Simulation summary

r2SCAN + Landauer transport predicts that the Σ73 (11 -3 4)[11-2] symmetric tilt grain boundary in bcc Ta (remark: this method missed its lab check; may include another fault beside the boundary; a lower structure may exist; may depend on the cell's size) has a resistance–area product (RA) of 0.955 fΩ m², a mean electron reflection probability of 62.5 % and a Landauer conductance divided by cross-sectional area of 0.6545 ×10¹⁵ S/m².

r2SCAN ΔSCF on r2SCAN+rVV10 geometries predicts that a Cl atom (bonded to Ti of the surface) of reacted SiMe2Cl2 (split into C2H6ClSi (on Ti) and Cl (on Ti)) on pristine TiN(100) (adsorbed at an areal density of 0.86/nm²) (remark: its lab check passed, but had no case like this; other products may be lower) has a BE(Cl 2p3/2) relative to the Fermi edge with single-line experimental calibration of 198.07 eV.

r2SCAN gives C on O's site next to C on O's site in HfO2 in Pca21 (charge -1, at a 4-fold site of O, C1 symmetry, atom: one of the defect's two C, with 1 C and 4 Hf as neighbours) a maximum eigenvalue of the atom's 3×3 on-site Hessian block (all other atoms frozen) of 29.9 eV/Å², an on-site force constant along the intermediate principal axis (all other atoms fixed) of 26.3 eV/Å² and an on-site IFC (softest axis, other atoms fixed) of 8.35 eV/Å².

r2SCAN-D4//ωB97X-D3(BJ) predicts that the gas-phase dissociation Co(vtms)(CO)(NO) → Co(vtms)(NO) + CO (vtms: vinyltrimethylsilane) (remark: not checked against measurements) has a bond strength (BDE, 0 K) of 2.01 eV.

rev-vdW-DF2//r2SCAN+rVV10 gives the reaction HI(g) → I(surface) + 1/2 H2(g) on I/Ir(100) with 6.8 I atoms nm⁻² adsorbed on the originally clean surface (1.18 nm² surface cell) (remark: r2SCAN+rVV10 missed its lab check) a mean ΔE_rxn from zero up to this coverage of -1.87 eV.

LC-ωPBE-D3(BJ)/SMD//B3LYP-D4 gives Ge–Ge oxidation in GeH₂(GeH₃)–GeH₃ (Ge cluster model) by HO₂⁻(aq) (cluster-continuum, 1 added explicit waters, etchant at 1 M, single-step oxidative path) (remark: this method missed its lab check; with so few waters the separated reactants lie too high, so the etchant seems too reactive) a Gibbs free energy of the reactant complex relative to the separated reactants at 25 °C of 27.6 kJ/mol, a free-energy barrier relative to infinitely separated reactants, 2 Ge-O bonds form, Ge-Ge breaks, O-O breaks, 25 °C of 140.8 kJ/mol and a G(product complex) − G(separated reactants) at 25 °C of -316.3 kJ/mol.

r2SCAN gives cleavage fracture along a (111) sheet of B_i defects in metallic rhodium (Rh) in Fm3̄m (boron sheet concentration 4.0/nm², equivalent to 1 in every 4 primitive planar cells, neutral supercell, to be split at an interlayer distance of 2.19 Å, B in the still intact crystal) (remark: r2SCAN probably overstates the clean faces' magnetism) a B Bader charge of 0.33 e and a shortest boron-rhodium distance of 2.026 Å.

r2SCAN gives an In atom (bonded to 6 O; 2.74 Å from the defect) at an O vacancy holding two H (charge +2; as one H on metal and a hydroxyl; the missing O was bonded to 1 Ga and 2 Zn; nearest metals Ga at 1.9 Å, Zn at 2.0 Å, Zn at 2.5 Å, Ga at 3.3 Å and Zn at 3.4 Å) in a-InGaZnO (In:Ga:Zn = 1:1:2) (remark: not checked against measurements; a learned potential made the glass; without the cell's charged background, about 0.2 eV higher per unit of positive charge; with the core hole its sign may differ) an initial-state In 1s binding energy relative to the average for indium in the defect-free film of 0.10 eV and an In 1s binding energy shift without final-state effects, relative to the same atom in the absence of the defect of 0.35 eV.

harmonic transition-state theory on rev-vdW-DF2 gives the reaction SiH3CH3* → SiH2CH3* + H* on Si-terminated C54-TiSi2(111) precovered with 3.7 N(CH3)2 per nm² (1.36 nm² cell) (remark: this method missed its lab check on clean surfaces' barriers; the barrier may be too high, as the path starts above the reactants' lowest state; the layer rearranges into a higher form than its reference, and a lower one may exist) a lg(k_fwd/s⁻¹) at 200 °C of 3.5, a lg(k_fwd/s⁻¹) at 300 °C of 4.8, a lg(k_fwd/s⁻¹) at 400 °C of 5.7, a log10 of the reverse rate constant in s⁻¹ at 300 °C, per site at unit coverages of 5.3 and a log10 of the probability of reaction per impinging gas molecule at 300 °C, provided the layer does not block it of -7.8.

transition-state theory on r2SCAN+rVV10 predicts that the etch step (*Ge)SiHCl2 + H2O(g) → *GeH + SiHCl2(OH)(g) (H2O breaking the last Si-Ge back bond) on Ge(111):H (1 H per top Ge) (1.25 nm² surface cell) (remark: this method missed its lab check on barriers) has a log10 of the elementary-step rate per free surface site in s⁻¹ from the gas at p = 1 Torr and T = 25 °C of -16.0, a log10 of the elementary-step rate per free surface site in s⁻¹ from the gas at p = 1 Torr and T = 250 °C of -8.3, a log10 of the elementary-step rate per free surface site in s⁻¹ from the gas at p = 1 Torr and T = 600 °C of -4.0, a log base 10 of the per-second reaction rate constant of the adsorbed species at 25 °C of -10.1 and a log base 10 of the per-second reaction rate constant of the adsorbed species at 250 °C of -1.4.

r2SCAN predicts that the 12 Zn atoms in a-InGaZnO (In:Ga:Zn = 2:3:1) (defect-free quenched configuration #6) (remark: such values missed their lab check; a learned potential made the glass) has a mean absolute C_Q(⁶⁷Zn) (all sites) of 23.3 MHz and a mean absolute ⁶⁷Zn C_Q of the 9 ZnO4 sites of 21.4 MHz.

TASK on r2SCAN geometries predicts that CdTe (F-43m) with Sb on 3.12% of the Te sites (4.5×10²⁰ cm⁻³) (periodic array of neutral dopants, at the undoped r2SCAN+rVV10 lattice, no spin-orbit coupling) (remark: the same calculation in HSE06 missed its lab check) has an increase in the optical gap ΔEg,opt (undoped host, rigid bands, equal hole density) of 0.241 eV, a hole optical mass from rigid-band filling of the pure host to the same carrier concentration of 0.619 m_0 and an unscreened plasmon energy of the undoped host at matched hole density in the rigid-band approximation (RBA) of 1.00 eV.

ωB97M-V/SMD//B3LYP-D4 gives the first transition state in the aqueous cleavage of the Si-O bond of Si(NH2)3-OSiH3 (a cluster model of silicon oxynitride) by H2F3⁻ (3 further explicit waters, etchant at 1 mol/L, associative path; at this point: Si-F forms and H transfer) a Wiberg bond order (WBO) of the silicon–oxygen bond to the leaving group of 0.74, an IAO-derived charge of the silicon center of 1.83 e, an IAO charge on the leaving O of -1.01 e and a WBI(Si–F, forming) of 0.08.

r2SCAN + T-matrix and Boltzmann transport gives Se on O's site in rutile SnO2 in P42/mnm (neutral, Se relaxed off the site, 1e20 defects/cm³, averaged over directions) (remark: this method missed its lab check) a lattice thermal conductivity at 300 K with defect scattering from the mass difference only of 42.1 W/m·K and a phonon thermal conductivity at 300 K with defect-induced force-constant changes but no mass difference of 33.5 W/m·K.

HSE06 predicts that interstitial H near the interface of SiO2 on 4H-SiC(1-100) (1.8 Å into the amorphous SiO2 from interface 2, bonded to 1 O at charge +1, bonded to 1 O at charge -1) (remark: one site in one model; involves a charge that breaks a bond of the interface's own; the H stays a proton, with its electrons on the stack's own atoms; this method missed its lab check) has an isotropic C1̄3 hyperfine coupling of the atom with the most spin at charge state 0 of 103.0 MHz.

r2SCAN+rVV10 gives α-quartz SiO2(10-10) with 7.6 vicinal silanols per nm², after adsorbing 3.1 HF per nm² (1.31 nm² surface cell) an average Bader charge on added H atoms coordinated to 1 O of 0.62 e and an average H–O bond length of added H bonded to 1 O of 0.977 Å.

HSE06 predicts that Os on Zr's site in monoclinic ZrO2 in P21/c (charge -3, spin 1/2, about C1 symmetry, nucleus: Zr with 7 O at 2.05 to 2.36 Å, 3.65 Å from the atom with the most spin) (remark: hardly checked against measurements for such a metal; this charge is never the stable one; the isotropic part lacks core polarization) has a ⁹¹Zr anisotropic hyperfine coupling constant b (A∥ = a + 2b) of -0.67 MHz.

r2SCAN gives Fe on Os's site in OsAl in Pm-3m a Fe Bader charge of -0.12 e, a magnetic moment on the Fe atom of 2.70 μB, a defect relaxation volume of 0.1 Å3, a shortest iron-aluminum distance of 2.66 Å and a shortest iron-osmium distance of 2.94 Å.

RPBE//r2SCAN+rVV10 gives the reaction HBr(g) → HBr(surface, split or whole) on initially bare GaAs(110), after adsorbing 6.7 HBr per nm² (1.35 nm² cell) (remark: r2SCAN+rVV10 missed its lab check on metals; a rebuilt layer, which a real surface needn't reach) a mean ΔE_rxn from zero up to this coverage of -0.59 eV and a ΔEr averaged over the coverage interval starting at 4.4 nm⁻² and ending at this coverage of 0.03 eV.

G0W0@ωB97X-D3(BJ)//ωB97X-D3(BJ) predicts that gaseous SiHEt3 (name: triethylsilane) (remark: not checked against measurements) has a binding energy of occupied level 12 counted down from the HOMO, degenerate levels counted once of 20.1 eV, a binding energy of occupied level 13 counted down from the HOMO, degenerate levels counted once of 20.7 eV, a binding energy of occupied level 14 counted down from the HOMO, degenerate levels counted once of 23.9 eV and a binding energy of occupied level 15 counted down from the HOMO, degenerate levels counted once of 24.3 eV.

ωB97M-V/SMD//B3LYP-D4 predicts that the aqueous cleavage of the Hf-N bond of Hf(OH)3-NHHf(OH)3 (a cluster model of the oxidised surface of a nitride of Hf) by HF2⁻ (3 further explicit waters, etchant at 1 mol/L, a path on which the metal first binds the new group) (remark: this method missed its lab check; rough, as its top isn't a saddle; the metal has fewer neighbors than in many solids, so may react far more easily than its film; the metal may hold too few waters; ωB97M-V's barriers on metals are below measured ones; forms with a further bridge, which can be much lower, were left out) has a ΔE‡_elec(gas) contribution to ΔG‡ (25 °C) of 54.9 kJ/mol, a contribution of implicit solvation to the free energy of activation at 25 °C of 16.0 kJ/mol, a ZPE contribution to ΔG‡ at 25 °C of -4.0 kJ/mol, a thermal contribution to the activation enthalpy (excluding zero-point energy) at 25 °C of 0.0 kJ/mol and an entropic contribution (−TΔS‡) to the Gibbs free energy of activation at 25 °C of -1.6 kJ/mol.

r2SCAN on HSE06 geometries gives the fluorine–yttrium complex (FO–YGe) in α-quartz germanium oxide (charge -1, spin 1/2, about C1 symmetry, nucleus: O with 2 Ge at 1.74 to 1.77 Å, 3.41 Å from the atom with the most spin) (remark: this charge is never the stable one; in a test radical the isotropic part was over 25% off the all-electron value) a ¹⁷O isotropic hyperfine coupling constant of -15.7 MHz and an A_dip(¹⁷O) (A∥ = A_iso + 2A_dip) of -0.97 MHz.

r2SCAN predicts that the 12 O atoms (those within 4 Å of the defect) at an O vacancy (charge +2; the missing O was bonded to 2 In and 2 Zn; nearest metals In at 2.2 Å, Zn at 2.5 Å, Zn at 2.5 Å, Zn at 2.9 Å and Zn at 3.2 Å) in a-InGaZnO (In:Ga:Zn = 5:1:6) (remark: not checked against measurements; a learned potential made the glass; includes a lasting rearrangement of the glass; without the cell's charged background, about 0.2 eV higher per unit of positive charge) has an average defect-induced change in the initial-state O 1s binding energy of the same atoms of 0.14 eV.

harmonic transition-state theory on optB88-vdW//rev-vdW-DF2 gives the elementary step *SiF₂CH₃ → *SiFCH₃ + *F on the Ni/Si-terminated (010) facet of NiSi in the cell setting with b < a < c (remark: the same calculation in rev-vdW-DF2 missed its lab check on barriers) a lg(k_fwd/s⁻¹) at 200 °C of 7.9, a lg(k_fwd/s⁻¹) at 300 °C of 8.7, a lg(k_fwd/s⁻¹) at 400 °C of 9.3 and a log10 of the reverse rate constant in s⁻¹ at 300 °C, per site at unit coverages of 5.9.

PBEsol on r2SCAN geometries gives the recoil ejection of F from the surface of H-terminated Si(110) (initially one H per surface Si) with 4.8 H atoms per nm² replaced by F (F atom 0.01 Å below the topmost atom, with 1 F-Si bond to the surface, recoil along the outward surface normal, 1.25 nm² cell, 0 K) (remark: the same calculation in r2SCAN missed its lab check on differences between elements' cohesive energies) a single-point removal energy of neutral F with no geometry optimization of 6.14 eV.

rev-vdW-DF2 predicts that the reaction Zr(N(CH3)2)(Cp)* → Zr(N(CH3)2)* + (Cp)* on Al-terminated D023-ZrAl3(110) has a Zr-C bond length in the transition state (breaking bond) of 4.06 Å, an imaginary frequency of the transition state (magnitude, rigid slab) of 43 cm^-1, a net adsorbate charge at the transition state from Bader analysis of 0.03 e and a zero-point energy contribution to the forward activation barrier of -0.09 eV.

ωB97M-V/C-PCM//B3LYP-D4 gives the breaking of the Si–N bond by two molecules of aqueous HF in a Si(NH₂)(OH)₂-NH₂ cluster representing silicon nitride (3 extra explicit H2O, [preassociated etchant] = 1 M, associative mechanism) (remark: this method missed its lab check) a ΔG(separated reactants → adduct IM3) at 25 °C of -111.4 kJ/mol, a Gibbs free energy of the fourth transition state (Si-N bond cleavage) relative to the separated reactants at 25 °C of -78.9 kJ/mol and a G(product complex) − G(separated reactants) at 25 °C of -117.5 kJ/mol.

HSE06 predicts that selenium substituting for oxygen (SeO) in monoclinic gallia (charge +1, spin 1/2, on the O site with 3 Ga at a mean 1.91 Å, about C1 symmetry, nucleus: Ga with 5 O at 1.91 to 2.07 Å and 1 Se at 2.51 Å, 2.51 Å from the atom with the most spin) (remark: this charge is never the stable one; the isotropic part lacks core polarization) has a ⁶⁹Ga principal hyperfine coupling constant (smallest in magnitude) of 19.8 MHz, a ⁶⁹Ga principal hyperfine coupling constant (second largest in magnitude) of 20.8 MHz and a largest-magnitude principal value of the ⁶⁹Ga hyperfine tensor of 55.0 MHz.

r2SCAN predicts that GeO₂/Ge(111) interface with a nearby oxygen vacancy (layer: amorphous GeO₂, distance from interface 1: 2.3 Å, bonded atoms: 2 Ge) (remark: one site in one model; the same calculation in HSE06 missed its lab check) has an effective correlation energy U for defect charge q = +1 of -0.46 eV.

HSE06 predicts that Al-on-Si substitution near the Si₃N₄/polar Al₀.₂₅Ga₀.₇₅N interfaces (amorphous Si₃N₄ on Al₀.₂₅Ga₀.₇₅N(0001) (metal polarity), interface 1, 2.6 Å into the Si₃N₄, N coordination 4) (remark: one site in one model; a metastable level; involves a charge at which the stack's own anions bond to each other; the defect moves or rebonds away from this site; not converged with the cell's size; this method missed its lab check) has a +1/0 trap level above the Al₀.₂₅Ga₀.₇₅N valence band edge of 1.35 eV, an EC − Et (+1/0, Al₀.₂₅Ga₀.₇₅N) of 2.37 eV, a +1/0 trap level above the valence band edge of amorphous Si₃N₄ of 0.72 eV and a (+1/0) charge transition level below the CBM of amorphous Si₃N₄ of 3.72 eV.

rev-vdW-DF2 + harmonic transition-state theory gives H penetration into Cu(100) (weakest-bound H, 15.4/nm² coverage (9 per cell), rest still adsorbed on the surface, transfer from the most stable site 0–2.15 Å deep to the most stable site 2.15–4.3 Å deep, no tunneling correction) (remark: not checked against measurements; a host atom moved far off its site; metastable, as a structure with another adatom moved lies lower; the saddle leads to a state with another adatom moved) a common logarithm of the first-order rate constant (s⁻¹) at 200 °C of 5.7, a common logarithm of the first-order rate constant (s⁻¹) at 300 °C of 6.9 and a common logarithm of the first-order rate constant (s⁻¹) at 400 °C of 7.8.

rev-vdW-DF2 predicts that subsurface interstitial O under the Al-terminated RuAl(100) surface (the most weakly bound atom of an adsorbed layer of 5.6 O atoms/nm² (4 per cell), with the others left on the surface, most stable site up to 2.15 Å deep) (remark: this method missed its lab check on pure metals; metastable, as a structure with another adatom moved lies lower) has an energy relative to adsorbed O of 2.86 eV.